With r2SCAN+rVV10, we obtain for a free-standing (001) film of 6 cation layers cut from monoclinic (P21/c) HfO2 (2×1 cell, bare, doped with 1 Ce for Hf per 53 Å² cell, dopants in the middle layers) (remark: not checked against measurements) an effective coordination number averaged over Ce sites of 6.5, a mean Ce–ligand bond length of 2.243 Å, a mean Ce Bader charge of 2.40 e and an average bond vector change in regions remote from the dopants of 0.02 Å.